Computed values

When HfZrPtS6 [P3m1] is calculated with M08-SO, the calculated E_g (direct) is 4.288 eV.